Calculated properties

Formula; System; Functional; Remark; Shortest bond from adsorbate Ru to surface Ru [angstrom]; Shortest adsorbate-to-substrate C–Ru bond distance [angstrom]; Length of the longest Ru-C bond within the adsorbed species [angstrom]; Longest C-C bond length in the adsorbate [angstrom]
Ru(CH2CHCHCH2)(PhEt) adsorbed on Ru(0001) precovered with 7.5 CO per nm²; 1.59 nm² cell, PhEt: ethylbenzene; rev-vdW-DF2; "an adsorbate's ring lies on the surface, and has nearly left its metal; an adsorbed state may be short-lived"; 2.53; 2.16; 2.24; 1.52